La2PdAu (space group Pmc21) by r²SCAN => wavelength (dip in reflectance) 400 nm, reflectance (dip in reflectance) 39 %
Ag5GaTe6 (space group C2/m) by r2SCAN+rVV10 => wavelength (dip in reflectance) 450 nm, reflectance (dip in reflectance) 32 %
hexagonal Laves phase Be2Fe by r²SCAN => wavelength (dip in reflectance) 490 nm, reflectance (dip in reflectance) 52 %
Ir2NiGe (space group Fmmm) by r²SCAN => wavelength (dip in reflectance) 450 nm, reflectance (dip in reflectance) 55 %
AlCuV2 (space group #11) by r²SCAN => wavelength (dip in reflectance) 630 nm, reflectance (dip in reflectance) 54 %
L21 SnCuNi2 by r²SCAN => wavelength (dip in reflectance) 440 nm, reflectance (dip in reflectance) 33 %
Ga4IrRh3 (space group #123) by r²SCAN => wavelength (dip in reflectance) 670 nm, reflectance (dip in reflectance) 44 %
Ga2Pd (space group #225) by r²SCAN => wavelength (dip in reflectance) 470 nm, reflectance (dip in reflectance) 47 %